First-principles data

1. monoclinic Rb2CuV2O4(PO4)2 (No. 14): DFT (r2SCAN) second-order elastic constant C11 76.0 GPa, second-order elastic constant C12 22.9 GPa, second-order elastic constant C13 21.5 GPa, second-order elastic constant C22 67.1 GPa, second-order elastic constant C23 30.8 GPa, second-order elastic constant C33 86.3 GPa
2. monoclinic Sr3P3N7 (No. 13): DFT (r2SCAN) second-order elastic constant C11 252 GPa, second-order elastic constant C12 62.7 GPa, second-order elastic constant C13 71.4 GPa, second-order elastic constant C22 160 GPa, second-order elastic constant C23 51.3 GPa, second-order elastic constant C33 180 GPa
3. cubic Ca6ZrO8 (No. 225): DFT (r2SCAN) second-order elastic constant C11 204 GPa, second-order elastic constant C12 60.5 GPa, second-order elastic constant C44 74.6 GPa
4. tetragonal V3Ni4Pt (No. 139): DFT (r2SCAN) second-order elastic constant C11 296 GPa, second-order elastic constant C12 216 GPa, second-order elastic constant C13 174 GPa, second-order elastic constant C33 334 GPa, second-order elastic constant C44 137 GPa, second-order elastic constant C66 147 GPa
5. rhombohedral CaZrSb2 (No. 166): r2SCAN+rVV10 second-order elastic constant C11 104 GPa, second-order elastic constant C12 31.0 GPa, second-order elastic constant C13 46.5 GPa, second-order elastic constant C33 92.2 GPa, second-order elastic constant C44 50.9 GPa, second-order elastic constant C14 21.5 GPa
6. monoclinic SrCa5Se6 (No. 12): r2SCAN+rVV10 second-order elastic constant C46 10.7 GPa
7. tetragonal Sr2Ca2SbAsO (No. 107): r2SCAN+rVV10 second-order elastic constant C11 113 GPa, second-order elastic constant C12 32.5 GPa, second-order elastic constant C13 25.5 GPa, second-order elastic constant C33 93.4 GPa, second-order elastic constant C44 33.4 GPa, second-order elastic constant C66 52.4 GPa
8. triclinic C9H15BN8 (No. 2): r2SCAN+rVV10 second-order elastic constant C11 19.7 GPa, second-order elastic constant C12 7.4 GPa, second-order elastic constant C13 5.7 GPa, second-order elastic constant C22 24.8 GPa, second-order elastic constant C23 11.7 GPa, second-order elastic constant C33 26.0 GPa
9. tetragonal Hf2IrB2 (No. 127): DFT (r2SCAN) second-order elastic constant C11 487 GPa, second-order elastic constant C12 114 GPa, second-order elastic constant C13 146 GPa, second-order elastic constant C33 420 GPa, second-order elastic constant C44 189 GPa, second-order elastic constant C66 183 GPa
10. Ba6RhPtAu2 (R3): DFT (r2SCAN) second-order elastic constant C11 35.6 GPa, second-order elastic constant C12 19.9 GPa, second-order elastic constant C13 19.7 GPa, second-order elastic constant C33 36.3 GPa, second-order elastic constant C44 11.7 GPa, second-order elastic constant C14 -0.6 GPa
11. monoclinic C9H10AgNO2 (No. 4): r2SCAN+rVV10 second-order elastic constant C46 -2.0 GPa
12. monoclinic C10H12CuN8S2 (No. 14): r2SCAN+rVV10 second-order elastic constant C11 39.1 GPa, second-order elastic constant C12 19.9 GPa, second-order elastic constant C13 11.1 GPa, second-order elastic constant C22 25.7 GPa, second-order elastic constant C23 10.7 GPa, second-order elastic constant C33 16.6 GPa